Calculated properties

α-carbon monoxide, external pressure of 1 GPa / vdW-DF2 / V/N: 18 A^3/atom